amorphous 3:1:1 indium-gallium-zinc oxide, In atom (with a share of the trapped electrons; neighbours O at 2.17, 2.18, 2.30 and 2.35 Å; nearest metal In at 2.87 Å; 4.0 Å from the defect) at interstitial H (charge -1; as a hydroxyl; nearest metals Ga at 2.4 Å, Ga at 2.4 Å, In at 3.0 Å, In at 3.0 Å and Zn at 3.3 Å)
functional: r²SCAN
remark: such values missed their lab check, which had only other elements; a learned potential made the glass; metals trap two of the electrons, and in HSE06 such forms are almost never as stable as charge +1; includes a lasting rearrangement of the glass
¹¹⁵In NQCC (C_Q): -355 MHz
quadrupolar asymmetry: 0.29

amorphous 10:1:1 indium-gallium-zinc oxide, In atom (bonded to 6 O; to 5 O without the defect; 3.84 Å from the defect) at an O vacancy holding one H (charge +1; as H on metal; the missing O was bonded to 2 In and 1 Ga; nearest metals Ga at 2.0 Å, In at 2.3 Å, In at 2.7 Å, Zn at 3.7 Å and Ga at 3.8 Å)
functional: HSE06 on r2SCAN geometries
remark: such values missed their lab check, which had only other elements; a learned potential made the glass
¹¹⁵In NQCC (C_Q): 270 MHz

amorphous In-Ga-O with In:Ga = 3:1, In atom (bonded to 7 O at 2.18 to 2.58 Å), undefected host, quenched structure no. 7
functional: r2SCAN with semicore states
remark: such values missed their lab check, which had only other elements; a learned potential made the glass
¹¹⁵In NQCC (C_Q): 144 MHz

amorphous In-Ga-O with In:Ga = 1:5, In atom (bonded to 6 O at 2.07 to 2.33 Å), undefected host, quenched structure no. 4
functional: r2SCAN with semicore states
remark: such values missed their lab check, which had only other elements; a learned potential made the glass; the sign means little, as η is near 1
¹¹⁵In NQCC (C_Q): 207 MHz

amorphous 5:1:6 indium-gallium-zinc oxide, In atom (bonded to 5 O at 2.05 to 2.31 Å), undefected host, quenched structure no. 5
functional: LAK on r2SCAN geometries
remark: such values missed their lab check, which had only other elements; a learned potential made the glass
¹¹⁵In NQCC (C_Q): -230 MHz

amorphous In-Ga-O with In:Ga = 2:1, In atom (with a share of the trapped electrons; neighbours O at 2.14, 2.19, 2.30, 2.31 and 2.33 Å; nearest metal Ga at 2.73 Å; 1.95 Å from the defect) at an O vacancy holding one H (charge -1; as H on metal; the missing O was bonded to 2 In and 1 Ga; nearest metals Ga at 1.6 Å, In at 1.9 Å, In at 2.4 Å, In at 3.1 Å and Ga at 3.1 Å)
functional: HSE06 on r2SCAN geometries
remark: such values missed their lab check, which had only other elements; a learned potential made the glass; metals trap two of the electrons, and in HSE06 such forms are almost never as stable as charge +1
¹¹⁵In NQCC (C_Q): 269 MHz
quadrupolar asymmetry: 0.29

amorphous In2O3, In atom (bonded to 6 O; 3.42 Å from the defect) at interstitial H (charge +1; as a hydroxyl; nearest metals In at 2.6 Å, In at 2.7 Å, In at 3.1 Å, In at 3.3 Å and In at 3.4 Å)
functional: r²SCAN
remark: such values missed their lab check, which had only other elements; a learned potential made the glass; includes a lasting rearrangement of the glass
¹¹⁵In NQCC (C_Q): 129 MHz
quadrupolar asymmetry: 0.75

amorphous 3:2:1 indium-gallium-zinc oxide, In atom (bonded to 5 O and 1 H; to 6 O without the defect; 2.31 Å from the defect) at an O vacancy holding one H (charge +1; as H on metal; the missing O was bonded to 4 In; nearest metals In at 2.0 Å, In at 2.2 Å, In at 2.2 Å, In at 2.3 Å and Ga at 3.3 Å)
functional: r²SCAN
remark: such values missed their lab check, which had only other elements; a learned potential made the glass
¹¹⁵In NQCC (C_Q): -197 MHz
quadrupolar asymmetry: 0.65

amorphous In-Zn oxide (In:Zn = 2:1), In atom (neighbours O at 2.07, 2.13, 2.17, 2.29 and 2.31 Å; H at 1.87 Å; nearest metal Zn at 3.22 Å; 1.87 Å from the defect) at an O vacancy holding two H (charge 0; as two H on metals; the missing O was bonded to 4 In; nearest metals In at 1.9 Å, In at 2.1 Å, In at 2.4 Å, In at 2.6 Å and In at 3.4 Å)
functional: HSE06 on r2SCAN geometries
remark: such values missed their lab check, which had only other elements; a learned potential made the glass
¹¹⁵In NQCC (C_Q): -203 MHz
quadrupolar asymmetry: 0.82

amorphous In-Ga-O with In:Ga = 1:1, In atom (bonded to 5 O at 2.05 to 2.48 Å), undefected host, quenched structure no. 7
functional: LAK on r2SCAN geometries
remark: such values missed their lab check, which had only other elements; a learned potential made the glass
¹¹⁵In NQCC (C_Q): 215 MHz

amorphous In-Ga-Zn oxide (In:Ga:Zn = 2:1:3), In atom (with a share of the trapped electrons; neighbours O at 2.10, 2.16, 2.18 and 2.20 Å; nearest metal Zn at 3.10 Å; 1.94 Å from the defect) at an O vacancy (charge 0; the missing O was bonded to 3 In and 1 Zn; nearest metals Zn at 1.9 Å, In at 1.9 Å, In at 2.1 Å, In at 2.3 Å and Ga at 3.3 Å)
functional: LAK on r2SCAN geometries
remark: such values missed their lab check, which had only other elements; a learned potential made the glass
¹¹⁵In NQCC (C_Q): -131 MHz
quadrupolar asymmetry: 0.77

amorphous In-Zn oxide (In:Zn = 5:1), In atom (bonded to 5 O; to 4 O without the defect; 3.65 Å from the defect) at an O vacancy (charge +2; the missing O was bonded to 3 In; nearest metals In at 2.5 Å, In at 2.6 Å, In at 2.6 Å, In at 3.4 Å and In at 3.4 Å)
functional: r²SCAN
remark: such values missed their lab check, which had only other elements; a learned potential made the glass
¹¹⁵In NQCC (C_Q): 307 MHz
quadrupolar asymmetry: 0.81

a-InGaZnO4 (cooling rate 3 K/ps), In atom (bonded to 5 O; 2.65 Å from the defect) at an O vacancy holding two H (charge +2; as one H on metal and a hydroxyl; the missing O was bonded to 2 In and 2 Zn; nearest metals In at 2.1 Å, In at 2.1 Å, Zn at 2.2 Å, Zn at 2.5 Å and Ga at 3.4 Å)
functional: r²SCAN
remark: such values missed their lab check, which had only other elements; a learned potential made the glass
¹¹⁵In NQCC (C_Q): -272 MHz
quadrupolar asymmetry: 0.62

amorphous 1:4:1 indium-gallium-zinc oxide, In atom (bonded to 6 O; 3.93 Å from the defect) at an O vacancy holding one H (charge -1; as H on metal; the missing O was bonded to 2 Ga and 1 Zn; nearest metals Ga at 1.5 Å, Ga at 1.5 Å, Zn at 2.1 Å, Zn at 3.5 Å and Zn at 3.6 Å)
functional: r²SCAN
remark: such values missed their lab check, which had only other elements; a learned potential made the glass; metals trap two of the electrons, and in HSE06 such forms are almost never as stable as charge +1; the sign means little, as η is near 1
¹¹⁵In NQCC (C_Q): -191 MHz
quadrupolar asymmetry: 0.99

amorphous 2:3:1 indium-gallium-zinc oxide, In atom (bonded to 6 O; 3.62 Å from the defect) at interstitial H (charge -1; as a hydroxyl; nearest metals Zn at 2.4 Å, In at 2.5 Å, In at 2.5 Å, Ga at 2.7 Å and Ga at 2.7 Å)
functional: HSE06 on r2SCAN geometries
remark: such values missed their lab check, which had only other elements; a learned potential made the glass; metals trap two of the electrons, and in HSE06 such forms are almost never as stable as charge +1; the sign means little, as η is near 1
¹¹⁵In NQCC (C_Q): -109 MHz

amorphous In-Ga-O with In:Ga = 1:2, In atom (with a share of the trapped electrons; neighbours O at 2.09, 2.18, 2.19 and 2.33 Å; nearest metal Ga at 2.96 Å; 1.95 Å from the defect) at an O vacancy (charge 0; the missing O was bonded to 3 In and 1 Ga; nearest metals Ga at 1.8 Å, In at 2.0 Å, In at 2.0 Å, In at 2.8 Å and In at 3.6 Å)
functional: HSE06 on r2SCAN geometries
remark: such values missed their lab check, which had only other elements; a learned potential made the glass
¹¹⁵In NQCC (C_Q): 210 MHz
quadrupolar asymmetry: 0.86

amorphous In-Zn-O with In:Zn = 1:1, In atom (bonded to 5 O; 3.91 Å from the defect) at an O vacancy with one H 2.0 Å away (charge -1; as H on metal; the missing O was bonded to 1 In and 3 Zn; the metals nearest to the vacant site are In at 1.6 Å, Zn at 1.9 Å, Zn at 2.1 Å, Zn at 2.6 Å and Zn at 3.3 Å)
functional: HSE06 on r2SCAN geometries
remark: such values missed their lab check, which had only other elements; a learned potential made the glass; it may ionize in a larger cell; metals trap two of the electrons, and in HSE06 such forms are almost never as stable as charge +1
¹¹⁵In NQCC (C_Q): -257 MHz

amorphous 1:1:2 indium-gallium-zinc oxide, In atom (bonded to 5 O; 3.51 Å from the defect) at interstitial H (charge +1; as a hydroxyl; nearest metals Zn at 2.3 Å, Zn at 2.4 Å, Ga at 2.8 Å, Zn at 3.1 Å and Ga at 3.2 Å)
functional: r²SCAN
remark: such values missed their lab check, which had only other elements; a learned potential made the glass
¹¹⁵In NQCC (C_Q): 107 MHz
quadrupolar asymmetry: 0.65

amorphous 4:1:1 indium-gallium-zinc oxide, In atom (bonded to 6 O at 2.07 to 2.51 Å), undefected host, quenched structure no. 7
functional: LAK on r2SCAN geometries
remark: such values missed their lab check, which had only other elements; a learned potential made the glass; the sign means little, as η is near 1
¹¹⁵In NQCC (C_Q): 93 MHz

amorphous 5:1:3 indium-gallium-zinc oxide, In atom (bonded to 6 O; 2.68 Å from the defect) at interstitial H (charge +1; as a hydroxyl; nearest metals Zn at 2.6 Å, In at 2.6 Å, In at 2.7 Å, In at 2.7 Å and In at 2.8 Å)
functional: r²SCAN
remark: such values missed their lab check, which had only other elements; a learned potential made the glass
¹¹⁵In NQCC (C_Q): 118 MHz
quadrupolar asymmetry: 0.37

amorphous In-Zn-O with In:Zn = 1:2, In atom (bonded to 6 O; 2.82 Å from the defect) at interstitial H (charge -1; as a hydroxyl; nearest metals Zn at 2.3 Å, Zn at 2.4 Å, In at 2.8 Å, Zn at 3.0 Å and In at 3.0 Å)
functional: r²SCAN
remark: such values missed their lab check, which had only other elements; a learned potential made the glass; it may ionize in a larger cell; metals trap two of the electrons, and in HSE06 such forms are almost never as stable as charge +1
¹¹⁵In NQCC (C_Q): 188 MHz
quadrupolar asymmetry: 0.84

amorphous 2:1:1 indium-gallium-zinc oxide, In atom (bonded to 5 O at 2.12 to 2.20 Å), undefected host, quenched structure no. 8
functional: LAK on r2SCAN geometries
remark: such values missed their lab check, which had only other elements; a learned potential made the glass
¹¹⁵In NQCC (C_Q): -81 MHz

amorphous 2:1:2 indium-gallium-zinc oxide, In atom (with a share of the trapped electrons; neighbours O at 2.06, 2.22, 2.22 and 2.25 Å; nearest metal In at 2.84 Å; 2.06 Å from the defect) at an O vacancy with one H 2.9 Å away (charge -1; as H on metal; the missing O was bonded to 2 Ga and 1 Zn; the metals nearest to the vacant site are In at 2.1 Å, In at 2.1 Å, Zn at 2.2 Å, Zn at 3.3 Å and Ga at 3.4 Å)
functional: LAK on r2SCAN geometries
remark: such values missed their lab check, which had only other elements; a learned potential made the glass; it may ionize in a larger cell; metals trap two of the electrons, and in HSE06 such forms are almost never as stable as charge +1; includes a lasting rearrangement of the glass
¹¹⁵In NQCC (C_Q): -201 MHz
quadrupolar asymmetry: 0.41

amorphous 1:2:1 indium-gallium-zinc oxide, In atom (bonded to 5 O; to 6 O without the defect; 2.63 Å from the defect) at an O vacancy (charge +2; the missing O was bonded to 1 In, 1 Ga and 2 Zn; nearest metals Ga at 2.5 Å, In at 2.6 Å, Zn at 2.6 Å, Zn at 3.4 Å and Ga at 3.5 Å)
functional: HSE06 on r2SCAN geometries
remark: such values missed their lab check, which had only other elements; a learned potential made the glass
¹¹⁵In NQCC (C_Q): 183 MHz